DFT results

With DFT-PBEsol, we obtain for orthorhombic ordered Hf<sub>0.5</sub>Zr<sub>0.5</sub>O<sub>2</sub> (Pmmn) (-1% biaxial strain parallel to (001)) a static ε<sub>r</sub> of 44.0. Experiment gives Hf0.5Zr0.5O2 (alloy) a static permittivity of 61 (10 nm film, 1 kHz, zero bias, oxygen-deficient (0.1 s ozone dose), mixed orthorhombic/tetragonal, small-signal capacitance).
With DFT-PBE, we obtain for wurtzite magnesium monoxide (+2.25% biaxial strain parallel to (0001)) a static ε<sub>r</sub> of 6.7. Experimentally, unstrained MgO (cubic, Fm-3m) has a static permittivity of 10.